According to DFT (r2SCAN), AuSc4N3 [P63/mmc] has a DOS at the Fermi level (SOC included) of 0.36 per eV per atom.

According to hybrid DFT (HSE06), KReCl$_6$ [No. 216] has a theoretical band gap of 0.59 eV.

At the DFT (r2SCAN) level, HfZrCSe [No. 186] (remark: metallic, and in good metals electrons carry most of the heat) shows a Pugh's ratio B/G of 1.42, a longitudinal wave velocity of 5.85 km/s, a shear sound velocity of 3.53 km/s, an average sound velocity of 3.90 km/s, a Debye characteristic temperature of 459 K and a theoretical minimum κ$_L$ of 1.1 W/mK.

According to DFT (r2SCAN), La$_3$SbO$_4$Cl$_4$ [No. 25] has a theoretical E$_g$ (direct) of 3.86 eV and a theoretical band gap with SOC of 3.74 eV.

According to DFT (r2SCAN), Zr$_5$Al$_4$ [No. 193] has a volume of 19.9 Å^3/atom.

According to DFT (r2SCAN), Y$_2$WMnSi$_2$C [No. 8] has a largest magnetic moment from the spin density integrated over an atomic sphere of 2.16 μ_B.

According to DFT (r2SCAN), Ta4AlC2 [Cmcm] (remark: metallic, and in good metals electrons carry most of the heat) has a Pugh's ratio B/G of 1.97, a longitudinal wave velocity of 5.49 km/s, a shear sound velocity of 3.02 km/s, an average sound velocity of 3.36 km/s, a Debye characteristic temperature of 417 K and a theoretical minimum κ$_L$ of 1.1 W/mK.

According to DFT (r2SCAN), Li$_6$LaPd$_2$ [No. 123] has a spectral reflectance R(λ) at 450 nm of 51 %, a spectral reflectance R(λ) at 550 nm of 56 %, a spectral reflectance R(λ) at 633 nm of 66 % and a spectral reflectance R(λ) at 650 nm of 68 %.

According to DFT (r2SCAN), V$_2$CoNi$_9$ [No. 123] has a mean Bader effective charge Q$_B$ of V of 1.16 e, a mean Bader effective charge Q$_B$ of Co of 0.26 e and a mean Bader effective charge Q$_B$ of Ni of -0.29 e.

At the DFT (r2SCAN) level, Y$_2$HfAlN [No. 123] shows a volume of 20.0 Å^3/atom.

At the hybrid DFT (HSE06) level, CsLiHfF$_6$ [No. 163] shows a theoretical E$_g$ (direct) of 9.12 eV, a theoretical band gap with SOC of 9.07 eV and a theoretical E$_g$^dir (with SOC) of 9.07 eV.

According to DFT (r2SCAN), Cs$_3$Ag$_2$F$_9$ [No. 164] has a volume of 19.2 Å^3/atom.